Within r²SCAN + spin-orbit coupling, GdCu2InO4 in P-3m1 is found to have a magnetic anisotropy constant K of 0.19 MJ/m³ and a magnetocrystalline anisotropy energy of 0.14 meV per magnetic atom.

Within r²SCAN + spin-orbit coupling, tetragonal Ti₄MoAu₃ in P4/mmm is found to have a magnetic anisotropy constant K of 3.13 MJ/m³, a magnetocrystalline anisotropy energy of 1.3 meV per magnetic atom and an anisotropy field B_a of 33 T.

Within r²SCAN + spin-orbit coupling, hexagonal FePd₃ in P6₃/mmc is found to have a magnetic anisotropy constant K of 0.15 MJ/m³, a magnetocrystalline anisotropy energy of 0.055 meV per magnetic atom, an anisotropy field B_a of 0.44 T, a magnetic hardness parameter √(K/(μ₀M_s²)) of 0.50 and an upper limit of the energy product of 150 kJ/m³.

Within r²SCAN + spin-orbit coupling, orthorhombic FeCo₅Pt₆ in Immm is found to have a magnetic anisotropy constant K of 4.22 MJ/m³, a magnetocrystalline anisotropy energy of 0.71 meV per magnetic atom, an anisotropy field B_a of 9.3 T, a magnetic hardness parameter √(K/(μ₀M_s²)) of 2.01 and an upper limit of the energy product of 261 kJ/m³.

Within r²SCAN + spin-orbit coupling, Y2MnRu3 in R-3m is found to have a magnetic anisotropy constant K of -2.75 MJ/m³ and a magnetocrystalline anisotropy energy of -1.8 meV per magnetic atom.

HfNi9Al2 in P4/mmm was studied in r²SCAN + spin-orbit coupling, where its magnetic anisotropy constant K equals -0.081 MJ/m³ and its magnetocrystalline anisotropy energy equals -0.017 meV per magnetic atom.

Within r²SCAN + spin-orbit coupling, rhombohedral Y₃VFe₈ in R3m is found to have a magnetic anisotropy constant K of 0.044 MJ/m³, a magnetocrystalline anisotropy energy of 0.0058 meV per magnetic atom, an anisotropy field B_a of 0.13 T, a magnetic hardness parameter √(K/(μ₀M_s²)) of 0.28 and an upper limit of the energy product of 75 kJ/m³.

Within r²SCAN + spin-orbit coupling, monoclinic Tl₂AgVCl₆ in C2/m is found to have a magnetic anisotropy constant K of 0.044 MJ/m³ and a magnetocrystalline anisotropy energy of 0.072 meV per magnetic atom.

trigonal K₃Mn₂SnBr₉ in P-3m1 was studied in r²SCAN + spin-orbit coupling, where its magnetic anisotropy constant K equals -0.0008 MJ/m³ and its magnetocrystalline anisotropy energy equals -0.0012 meV per magnetic atom.

monoclinic Pd₃PtAg in C2/m was studied in r²SCAN + spin-orbit coupling, where its magnetic anisotropy constant K equals 4.77 MJ/m³ and its magnetocrystalline anisotropy energy equals 0.58 meV per magnetic atom.

rhombohedral AlCrV₂O₆ in R3 was studied in r²SCAN + spin-orbit coupling, where its magnetic anisotropy constant K equals -0.35 MJ/m³ and its magnetocrystalline anisotropy energy equals -0.069 meV per magnetic atom.

Within r²SCAN + spin-orbit coupling, tetragonal Mn₂RhAuN in P4/mmm is found to have a magnetic anisotropy constant K of -0.26 MJ/m³ and a magnetocrystalline anisotropy energy of -0.052 meV per magnetic atom.

orthorhombic CrIr₅ in Cmmm was studied in r²SCAN + spin-orbit coupling, where its magnetic anisotropy constant K equals 5.18 MJ/m³ and its magnetocrystalline anisotropy energy equals 2.7 meV per magnetic atom.

Within r²SCAN + spin-orbit coupling, CrPdAs in Pnma is found to have a magnetic anisotropy constant K of 0.24 MJ/m³, a magnetocrystalline anisotropy energy of 0.070 meV per magnetic atom and an anisotropy field B_a of 0.77 T.

Ni2RhSe4 in Imma was studied in r²SCAN + spin-orbit coupling, where its magnetic anisotropy constant K equals 0.021 MJ/m³ and its magnetocrystalline anisotropy energy equals 0.0083 meV per magnetic atom.

tetragonal WMnPt₆ in P4/mmm was studied in r²SCAN + spin-orbit coupling, where its magnetic anisotropy constant K equals 0.078 MJ/m³ and its magnetocrystalline anisotropy energy equals 0.059 meV per magnetic atom.

Within r²SCAN + spin-orbit coupling, Ti2Mn3Ga in P63/mmc is found to have a magnetic anisotropy constant K of 0.14 MJ/m³ and a magnetocrystalline anisotropy energy of 0.026 meV per magnetic atom.

Mn2RuSe4 in C2/m was studied in r²SCAN + spin-orbit coupling, where its magnetic anisotropy constant K equals 1.25 MJ/m³, its magnetocrystalline anisotropy energy equals 0.53 meV per magnetic atom, its anisotropy field B_a equals 4.6 T, its magnetic hardness parameter √(K/(μ₀M_s²)) equals 1.82 and its upper limit of the energy product equals 95 kJ/m³.

Within r²SCAN + spin-orbit coupling, tetragonal YMn₂Ga₄ in I4/mmm is found to have a magnetic anisotropy constant K of 0.17 MJ/m³ and a magnetocrystalline anisotropy energy of 0.063 meV per magnetic atom.

Within r²SCAN + spin-orbit coupling, tetragonal BaFeCoAs₂ in I-4m2 is found to have a magnetic anisotropy constant K of 0.49 MJ/m³ and a magnetocrystalline anisotropy energy of 0.16 meV per magnetic atom.

Sc4CoRh2In in R-3m was studied in r²SCAN + spin-orbit coupling, where its magnetic anisotropy constant K equals -0.13 MJ/m³ and its magnetocrystalline anisotropy energy equals -0.12 meV per magnetic atom.

C14 Laves phase ThMn₂ was studied in r²SCAN + spin-orbit coupling, where its magnetic anisotropy constant K equals 2.70 MJ/m³ and its magnetocrystalline anisotropy energy equals 0.52 meV per magnetic atom.

ScFe2GeC in Cmcm was studied in r²SCAN + spin-orbit coupling, where its magnetic anisotropy constant K equals 0.71 MJ/m³ and its magnetocrystalline anisotropy energy equals 0.14 meV per magnetic atom.

Ni2S3 in R-3 was studied in r²SCAN + spin-orbit coupling, where its magnetic anisotropy constant K equals 0.0075 MJ/m³ and its magnetocrystalline anisotropy energy equals 0.0037 meV per magnetic atom.

Within r²SCAN + spin-orbit coupling, orthorhombic La₂Mg₄CoPt in Amm2 is found to have a magnetic anisotropy constant K of 0.25 MJ/m³ and a magnetocrystalline anisotropy energy of 0.29 meV per magnetic atom.

cubic ScCoSb in F-43m was studied in r²SCAN + spin-orbit coupling, where its magnetic anisotropy constant K equals -0.45 MJ/m³ and its magnetocrystalline anisotropy energy equals -0.16 meV per magnetic atom.

Within r²SCAN + spin-orbit coupling, orthorhombic ScCo₂Ga₃ in Cmcm is found to have a magnetic anisotropy constant K of 0.051 MJ/m³ and a magnetocrystalline anisotropy energy of 0.014 meV per magnetic atom.

Within r²SCAN + spin-orbit coupling, tetragonal YFeGe₃ in I4mm is found to have a magnetic anisotropy constant K of -0.19 MJ/m³ and a magnetocrystalline anisotropy energy of -0.11 meV per magnetic atom.

NbCoAuZn in P4mm was studied in r²SCAN + spin-orbit coupling, where its magnetic anisotropy constant K equals -0.0027 MJ/m³ and its magnetocrystalline anisotropy energy equals -0.0010 meV per magnetic atom.

tetragonal CuZn₂MnSe₄ in I-42m was studied in r²SCAN + spin-orbit coupling, where its magnetic anisotropy constant K equals -0.20 MJ/m³ and its magnetocrystalline anisotropy energy equals -0.22 meV per magnetic atom.

Within r²SCAN + spin-orbit coupling, tetragonal Mn₂NbGa in P4/mmm is found to have a magnetic anisotropy constant K of 0.92 MJ/m³, a magnetocrystalline anisotropy energy of 0.17 meV per magnetic atom, an anisotropy field B_a of 2.5 T, a magnetic hardness parameter √(K/(μ₀M_s²)) of 1.17 and an upper limit of the energy product of 169 kJ/m³.

orthorhombic Ni₂Pt in Cmcm was studied in r²SCAN + spin-orbit coupling, where its magnetic anisotropy constant K equals 4.48 MJ/m³, its magnetocrystalline anisotropy energy equals 0.52 meV per magnetic atom, its anisotropy field B_a equals 18 T, its magnetic hardness parameter √(K/(μ₀M_s²)) equals 3.76 and its upper limit of the energy product equals 79 kJ/m³.